Computed values

At the scalar-relativistic r²SCAN level, an isolated pair of neutral Ge and La atoms (lowest electronic state found, spin-unrestricted) shows an expectation value of S² at a separation of 1.3 Å of 0.75, an expectation value of S² at a separation of 1.4 Å of 0.75, an expectation value of S² at a separation of 1.5 Å of 0.75, an expectation value of S² at a separation of 1.6 Å of 0.75, an expectation value of S² at a separation of 1.8 Å of 0.75 and an expectation value of S² at a separation of 2 Å of 0.76.
At the TASK on r²SCAN geometries level, heavily As-doped 4H-SiC (P6_3mc) with 2.08% substitution on the Si sublattice (1.0×10²¹ cm⁻³) (periodic neutral impurity centers of 3m symmetry, pseudo-cubic site with a first shell of 4 C, pristine r2SCAN lattice vectors, non-SOC calculation) (remark: not checked against measurements; another form is close in energy, and other methods may prefer it) shows a penetration of the Fermi level into the conduction band of the impurity-free host with as many electrons in a uniform positive background of 0.382 eV.
According to rev-vdW-DF2, the reaction SiHBr3* → SiBr3* + H* on Si-terminated tetragonal WSi2(112) has a Si–H distance in the transition state, breaking bond of 1.57 angstrom, a magnitude of the imaginary vibrational wavenumber at the saddle point, slab kept rigid of 96 1/cm, a net Bader charge of the adsorbate at the transition state of -0.30 e and a ZPE correction to E$_a$,fwd of -0.07 eV.
According to LAK on r²SCAN geometries, a Zn atom (bonded to 4 O; 3.50 Å from the defect) at interstitial H (charge -1; as a hydroxyl; nearest metals Ga at 2.5 Å, Zn at 2.7 Å, In at 2.7 Å, Zn at 3.1 Å and In at 3.2 Å) in amorphous In-Ga-Zn-O (In:Ga:Zn = 4:1:1) (remark: such values missed their lab check; a learned potential made the glass; it may ionize in a larger cell; metals trap two of the electrons, and in HSE06 such forms are almost never as stable as charge +1) has a ⁶⁷Zn C_Q of 34.5 MHz.
According to ωB97M-V//ωB97X-D3(BJ), gaseous ZrBr⁺ (cation of: zirconium monobromide) has a spin multiplicity of the lowest electronic state of 3.
At the r²SCAN level, substitutional gallium (Ga_Al) near the interface in an amorphous Al$_2$O$_3$-on-InGaZnO$_4$ stack, both layers amorphous (0.3 Å into the amorphous InGaZnO4 from interface 1, at a site bonded to 5 O, Fermi level at the VBM of amorphous InGaZnO4, against α-Ga and fcc Al) (remark: one site in one model; not checked against measurements) shows an E$_f$ (q = 0) of 3.05 eV.
At the a mean-field microkinetic model on r²SCAN+rVV10//rev-vdW-DF2 (worse than guessing on published processes) level, thermal ALD of Co on Co(0001) from CoCl2, then O2, then CH3OH (doses: 10 Pa for 2 s then 100 Pa for 10 s then 100 Pa for 10 s, with 5 s purges) (remark: this model missed its lab check; growth may be false or begin too cold, as the functionals may put it too far downhill; no growth of Co, with solid Co3O4 favoured; that may be false, as this functional puts deposition too far uphill) shows a net areal density of Co atoms added per cycle at 100 °C of 0.00 atoms/nm², a net areal density of Co atoms added per cycle at 200 °C of 0.00 atoms/nm², a net areal density of Co atoms added per cycle at 300 °C of 0.00 atoms/nm² and a net areal density of Co atoms added per cycle at 400 °C of 0.0067 atoms/nm².
According to GGA-PBEsol, B substitution for Si at the (110) TB in MnP-type NiSi (Γ = 1/0.68 atoms/nm²) (remark: not checked against measurements; the fracture surfaces are metastable) has a free-surface minus interface segregation energy per solute atom (Rice-Wang, negative = embrittling), with the solute at its as-cleaved surface site of -0.19 eV.
According to optB88-vdW//rev-vdW-DF2, CH$_2$CNHCH$_2$* → CH$_2$CNHCH* + H* on Ru(0001) (remark: the same calculation in rev-vdW-DF2 missed its lab check) has a reaction barrier measured from the adsorbed reactant of 0.61 eV.
According to r²SCAN + T-matrix and Boltzmann transport, substitutional thallium (Tl$_\text{Si}$) in diamond cubic elemental silicon (Fd$\bar{3}$m) (defect charge -1, concentration 1e20 cm⁻³, carrier-phonon scattering not included) (remark: this method missed its lab check on dopants that give free carriers) has a phonon thermal conductivity at room temperature with mean free paths limited to 20 nm by boundary scattering of 13.5 W/m-K, a phonon thermal conductivity at room temperature with mean free paths limited to 100 nm by boundary scattering of 26.1 W/m-K and a phonon thermal conductivity at room temperature with mean free paths limited to 1000 nm by boundary scattering of 37.8 W/m-K.
According to B3LYP-D4/C-PCM, the sixth transition state in the aqueous oxidation of the Ga-As bond of GaCl2(H2O)-AsH2 (a cluster model of GaAs) by Br2 (3 further explicit waters, etchant at 1 mol/L, multistep oxidation; at this point: As-Br forms and H transfer) has a Ga–As_LG distance (LG: leaving group) of 2.510 angstrom and an imaginary frequency magnitude of 41 1/cm.
According to r²SCAN+rVV10, the band of the umbrella of CH3 bonded to Si (mixed with the Si-C stretch of CH3 bonded to Si; 8 modes per cell) on α-cristobalite SiO2(101) with 4.9 Si-CH3 per nm² (cell covering 1.6 square nanometres) (remark: such values missed their lab check in r2SCAN+rVV10) has a harmonic wave number of the lowest-energy mode in the band of 1264 1/cm, a position of the band's highest-lying mode in the harmonic approximation of 1284 1/cm, a harmonic vibrational frequency for an electric field normal to the surface of 1284 1/cm and a harmonic wavenumber ν̃ probed by an in-plane electric field of 1264 1/cm.
At the rev-vdW-DF2//r²SCAN+rVV10 level, the reaction Al(NMe2)2* + F* + Ga(NMe2)3(g) → Al(NMe2)3* + GaF(NMe2)2(g) at a top Al atom (originally bonded to 3 F and 3 O) on fluorinated α-Al2O3(0001), with 10.2 F per nm² (in a rebuilt form of the surface, 1.37 nm² cell) (remark: not checked against measurements; a state may be metastable; the starting site has a lower form; the surface has many rebuilt forms, and lower ones may exist) shows an energy change on ligand uptake of 0.61 eV.
According to r²SCAN, carbon at the aluminum position (C$_\text{Al}$) in intermetallic Ni$_2$Al$_3$ (P$\bar{3}$m1) (1a sublattice of Al) (remark: not checked against measurements) has a ΔE$_f$ relative to the most stable C site (Ni-rich limit set by E$_f$ = 0 for a native defect) of 0.96 eV, a ΔE$_f$ relative to the most stable C site (Al-rich limit set by E$_f$ = 0 for a native defect) of 2.27 eV and a formation energy relative to the most stable C site, at the midpoint of the chemical potential range of 1.45 eV.
At the r²SCAN level, a near-interface hydrogen interstitial in HfO$_2$/SiO$_2$/strained Si$_{0.75}$Ge$_{0.25}$(001) (lattice-matched in plane to Si) (0.7 Å into the amorphous SiO2 from interface 4, the lower (001) face of Si0.75Ge0.25 against SiO2, bonded to 1 O at charge +1, bonded to 1 Si at charge -1) (remark: one site in one model; the defect moves or rebonds away from this site; not converged with the cell's size; its depth differs with its charge; the same calculation in HSE06 missed its lab check) shows a U_eff = E(q+1) + E(q−1) − 2E(q) at q = 0 of -1.78 eV.
At the r²SCAN level, interstitial silicon (Si$_\text{i}$) in β-trisilicon tetranitride (P6$_3$/m) (lowest formation energy configuration for each q) (remark: not checked against measurements) shows a relaxation volume in charge state +2 with the Fermi level at the valence band maximum of 4.5 Å3, a relaxation volume ΔV$_{rel}$ of the +2 charge state, Fermi energy at the conduction band edge of 9.2 Å3, a dΔE_f/dε for (001) in-plane biaxial strain (positive in tension), q = +2, ε$_F$ = 0 at the VBM of -211 meV/%, a lowest slope of formation energy vs. tensile strain among defect orientations, uniaxial stress along [100], charge +2, Fermi level at the valence band maximum of -70 meV/% and a strain coefficient of the formation energy (tension positive) for uniaxial loading along [100] with free lateral relaxation, most positive over orientations, charge +2, Fermi level at E$_V$ of -49 meV/%.